Simulation summary

## Cs4Rb2SbP (P-6m2), fixed Cs4K2SbP cell
r2SCAN0 results
computed VBM–CBM gap: 1.33 eV

## CsMnOSe (P4/nmm)
r2SCAN+rVV10 results
remark: not the ground state
computed VBM–CBM gap: 0.00 eV

## ordered In0.5Sc0.5N (P-3m1), P-3m1-type order, 50% pairs of dissimilar atoms
r²SCAN results
computed VBM–CBM gap: 1.41 eV

## Rb4TlH5 (R-3m)
PBEsol+D3 results
computed VBM–CBM gap: 0.58 eV

## GaAl4P4Bi (R3m)
HSE results
computed VBM–CBM gap: 0.00 eV

## HfNb4 (C2/m)
r2SCAN+SOC results
computed VBM–CBM gap: 0.00 eV

## Cd3HgSeS3 (Imm2)
HSE03 results
computed VBM–CBM gap: 1.17 eV

## ReMoPBi3 (Cm)
HISS results
computed VBM–CBM gap: 0.00 eV